* CaLu2 (Fd-3m): r2SCAN interband ε2 at 0.5 eV 68, interband ε2 at 0.75 eV 34, interband ε2 at 1 eV 26, interband ε2 at 1.25 eV 21, interband ε2 at 1.5 eV 19, interband ε2 at 2 eV 13
* rhombohedral CuLi4Pu3S8 (R-3m): r2SCAN on-site magnetic moment m_Cu -0.24 Bohr magnetons, on-site magnetic moment m_Pu 4.35 Bohr magnetons
* tetragonal CuPt4Sb3Y2 (P-4m2): r2SCAN plasma frequency ωp 3.84 eV, root-mean-square Fermi velocity 5.09 ×10⁵ m/s, product of resistivity and mean free path 18.1 ×10⁻¹⁶ Ω m², minimum unscreened plasma frequency 2.98 eV, Drude plasma energy (maximum over directions) 4.21 eV, ρλ along the most favorable axis 15.0 ×10⁻¹⁶ Ω m²
* Tl2H2Se (C2/m): r²SCAN+rVV10 formation energy from the elements -0.19 eV/atom
* Pd2Cu6Ge (C2/m): r2SCAN formation energy from the elements -0.07 eV/atom
* orthorhombic AlAu2 (Pnma): r2SCAN Au 5d PDOS per atom integrated over occupied states 9.6, centre of gravity of the occupied Au 5d states with respect to the Fermi energy -5.33 eV, Al 3p PDOS per atom integrated over occupied states 2.4, centre of gravity of the occupied Al 3p states with respect to the Fermi energy -4.75 eV
* monoclinic AuCa2P (P21/m): HSE06 theoretical VBM–CBM gap 0.88 eV
* tetragonal CaIn9Sc2 (P4/mmm): r2SCAN NN Sc–In separation 3.15 Å, dNN(In–In) 3.17 Å, NN Ca–In separation 3.22 Å